Computed values

Task: estimate the SCAN result for rhombohedral CCrNNb (R3m, #160).
Answer: enthalpy of formation -0.71 eV/atom

Q: What does GGA-PBEsol give for fluorite-type silica (remark: doubtful: it includes the strain energy of another functional's geometry)?
A: The enthalpy of formation is -1.73 eV/atom.
Experimentally, SiO2 (alpha, P3121) has a formation enthalpy of -910.94 kJ/mol (298 K).

Q: What does revTPSS give for rhombohedral LiSe3Ta (R-3c, #167) (remark: doubtful: it includes the strain energy of another functional's geometry)?
A: The enthalpy of formation is -0.73 eV/atom.

Q: What does DFT-LDA give for tetragonal Al5Cu3Pt2 (P4/mmm, #123) (remark: doubtful: it includes the strain energy of another functional's geometry)?
A: The enthalpy of formation is -0.48 eV/atom.

Q: What does GGA-PBE give for tetragonal Al2BaO6Zr (P4/mmm, #123)?
A: The enthalpy of formation is -2.80 eV/atom.

Task: estimate the PBE+U result for orthorhombic EuGe2Pd (Immm, #71).
Answer: enthalpy of formation -0.63 eV/atom

Task: estimate the GGA-PBE result for rhombohedral In2O6SiZn (R-3, #148).
Answer: enthalpy of formation -1.75 eV/atom

Q: What does DFT-LDA give for hexagonal NbScTe4 (P-6m2, #187)?
A: The enthalpy of formation is -0.59 eV/atom.